| compound | symmetry | system | functional | remark | result |
|---|---|---|---|---|---|
| Y3Si2 | P4/mbm | - | PBEsol | - | density of states within about 0.2 eV of the Fermi level 0.849 states/eV per atom; shear modulus (Hill average) 49.80 GPa; Young's modulus (Hill average) 123.9 GPa; elastic constant C11 167.4 GPa; elastic constant C12 42.33 GPa; elastic constant C13 49.93 GPa |
| Ge1 Si5 Sn2 | P-42m, tetragonal | +3% uniaxial strain along [110] | PBEsol | - | energy relative to the unstrained cell 6.924 meV/atom; uniaxial stress, positive in tension 2.988 GPa |
| Mo1 Pt4 W1 | P4/mmm, tetragonal | +1.6% uniaxial strain along [001] | EAM (force field) | - | volume 15.6 Å³ per atom |
| Cu2 Na1 P1 Se4 | I-42m, tetragonal | - | PBEsol+U | - | hole mass (harmonic mean over directions) 0.766 m_e |
| Cd1 Cu2 S2 Si1 Te2 | Fmm2, orthorhombic | - | HSE06 | - | mean distance from Te to its 4 nearest neighbours 2.615 Å |
| Br2 F2 K1 Rb1 | Cmcm, orthorhombic | -1.5% biaxial strain in the (100) plane | PET-MAD-S 1.6+D3(BJ) (machine-learned potential) | - | energy relative to the unstrained cell 2.230 meV/atom; mean in-plane stress, positive in tension -1.016 GPa |
| RuSn4P4 | P1 | - | PBEsol | without LO-TO splitting | highest zone-center phonon 367 cm⁻¹ |
| As2 Mg3 P1 Rb1 Zn1 | Pmm2, orthorhombic | - | r2SCAN | - | density 3.441 g/cm³; mean distance to the nearest neighbour 2.717 Å; lattice constant a 4.259 Å; lattice constant b 4.408 Å; lattice constant c 10.40 Å; mean distance from the Rb site to its 20 nearest neighbours 4.055 Å |
| Ca2 O1 Te1 | I-42d, tetragonal | - | r2SCAN | - | density 3.797 g/cm³; mean distance to the nearest neighbour 2.478 Å; lattice constant a 6.922 Å; lattice constant c 8.168 Å; mean distance from the Ca site to its 2 nearest neighbours 2.246 Å |
| Cr1 Mo3 V4 | Fmmm, orthorhombic | - | r2SCAN+rVV10 | - | volume 13.8 Å³ per atom |
| Nb2AuC | R3m | - | r2SCAN+SOC | - | formation energy -0.49 eV per atom |
| Al1 Ga1 Se5 | I-4, tetragonal | - | r2SCAN | without LO-TO splitting | highest zone-center phonon 384 cm⁻¹ |
| hexagonal yttria | P-3m1, trigonal | +2.4% biaxial strain in the (0001) plane, other dimensions held | mBEEF | - | energy relative to the unstrained cell 18.02 meV/atom; mean in-plane stress, positive in tension 8.572 GPa |
| Al1 B2 N3 | Cmc2₁, orthorhombic | at 12 GPa | r2SCAN | - | lowest optical phonon at the zone centre (negative if imaginary) 215.8 cm⁻¹; mean lattice thermal conductivity at 300 K 142.3 W/(m K); mean lattice thermal conductivity at 300 K with a single isotope of each element 149.4 W/(m K) |
| Na2 O6 Os1 Sr1 | Fm-3m, cubic | - | HSE06 | - | volume 15.3 Å³ per atom |
| Br6 Cs1 In2 Y1 | R3, rhombohedral | - | HSE06 | - | hole mass (harmonic mean over directions) 1.067 m_e; shear modulus (Hill average) 1.97 GPa; Young's modulus (Hill average) 5.57 GPa; elastic constant C11 14.88 GPa; elastic constant C12 12.64 GPa; elastic constant C13 7.93 GPa |